DFT results

Cu3Ag4 (space group R-3m), neutral interstitial N, 28-atom simulation cell by r2SCAN+SOC => mean density of states in a window of roughly ±0.4 eV centred on E_F 0.291 states/eV per atom
AgRu4MoNb2 (space group P4/mmm) by r2SCAN+SOC => mean density of states in a window of roughly ±0.4 eV centred on E_F 0.782 states/eV per atom
Ta2CSe2 (space group C2/m) by r2SCAN+D3(BJ) => mean density of states in a window of roughly ±0.4 eV centred on E_F 0.203 states/eV per atom
ZnNiRhSc (space group F-43m) by optPBE-vdW => mean density of states in a window of roughly ±0.4 eV centred on E_F 0.499 states/eV per atom
GaTi2C (space group R-3m), neutral antisite Ti on the Ga sublattice, 28-atom simulation cell by HSE06 => mean density of states in a window of roughly ±0.4 eV centred on E_F 0.416 states/eV per atom
TiNiGe (space group P4/nmm) by OFR2 => mean density of states in a window of roughly ±0.4 eV centred on E_F 0.567 states/eV per atom
ZrScSr2O6 (space group P21/c), neutral Zr-site vacancy, 40-atom simulation cell by PBEsol => mean density of states in a window of roughly ±0.4 eV centred on E_F 1.006 states/eV per atom
ZnPdYGe2 (space group I-4m2), substitutional Al on the Ge site, on 1 of 10 sublattice sites by HSE12s => mean density of states in a window of roughly ±0.4 eV centred on E_F 0.192 states/eV per atom
Pd3ZrGe2 (space group Pmc21), substitutional Ti on the Zr site, on 1 of 4 sublattice sites by r2SCAN+SOC => mean density of states in a window of roughly ±0.4 eV centred on E_F 0.553 states/eV per atom
4H-niobium diselenide (space group P-6m2), substitutional Te on the Se site (site 1 of 4), 12.5% Te-doped by r2SCAN+D3(BJ) => mean density of states in a window of roughly ±0.4 eV centred on E_F 0.733 states/eV per atom
La5CSe4 (space group I4), neutral La interstitial, 40-atom cell by r2SCAN+SOC => mean density of states in a window of roughly ±0.4 eV centred on E_F 0.460 states/eV per atom
PtIrSi (space group P4/nmm) by PBEsol => mean density of states in a window of roughly ±0.4 eV centred on E_F 0.507 states/eV per atom
Sc8As3Te4S (space group R-3m), neutral Te-on-As antisite, 32-atom cell by r2SCAN+SOC => mean density of states in a window of roughly ±0.4 eV centred on E_F 0.474 states/eV per atom
Sn4Sr3Sb (space group I4/mcm) by r2SCAN => mean density of states in a window of roughly ±0.4 eV centred on E_F 0.464 states/eV per atom
W2FeB2 (space group P4/mbm) by HSE06 => mean density of states in a window of roughly ±0.4 eV centred on E_F 0.322 states/eV per atom, spin polarisation near the Fermi level 16.18 %, max. atomic spin moment m_s 2.620 Bohr magnetons
IrMoNbZr (space group F-43m) by vdW-DF3-opt2 => mean density of states in a window of roughly ±0.4 eV centred on E_F 0.512 states/eV per atom, Hill shear modulus 94.67 GPa, Hill Young's modulus E_H 248.0 GPa, second-order elastic constant C11 380.9 GPa, second-order elastic constant C12 136.0 GPa, second-order elastic constant C44 79.62 GPa
RuAsO4 (space group I41md), substitutional S on the O site (next to 2 As and 1 Ru), on 1 of 16 sublattice sites by r2SCAN+D3(BJ)-ATM (remark: doubtful: the cell isn't fully relaxed) => mean density of states in a window of roughly ±0.4 eV centred on E_F 0.364 states/eV per atom
Ni4TiZrHfAs3P (space group Pm) by r2SCAN (remark: doubtful: the average over energy may be far from the value at the Fermi level itself, and can even change the other way) => mean density of states in a window of roughly ±0.4 eV centred on E_F 0.369 states/eV per atom
SnLaMg (space group P31m), neutral La-site vacancy, 27-atom simulation cell by r2SCAN => mean density of states in a window of roughly ±0.4 eV centred on E_F 0.635 states/eV per atom
Rh3Ge2 (space group P-3m1), neutral interstitial H, 30-atom simulation cell by PBEsol => mean density of states in a window of roughly ±0.4 eV centred on E_F 0.269 states/eV per atom
ordered NbWS2.5Te1.5 (space group Cm), substitutional Br on the S site (site 2 of 5), on 1 of 10 sublattice sites by BEEF-vdW (remark: doubtful: the cells may differ in a second way, such as a distortion that only some of them made, so their differences needn't come from the stated change) => mean density of states in a window of roughly ±0.4 eV centred on E_F 0.374 states/eV per atom
ordered RhZn2Ge0.5Si0.5 (space group P-6m2), neutral Ge self-interstitial, 32-atom simulation cell by HSE06 (remark: doubtful: the average over energy may be far from the value at the Fermi level itself, and can even change the other way) => mean density of states in a window of roughly ±0.4 eV centred on E_F 0.190 states/eV per atom
Hf6CN5 (space group R-3) by HSE06 => mean density of states in a window of roughly ±0.4 eV centred on E_F 0.171 states/eV per atom
Mg3Si2 (space group P4/mbm) by r2SCAN+SOC => mean density of states in a window of roughly ±0.4 eV centred on E_F 0.265 states/eV per atom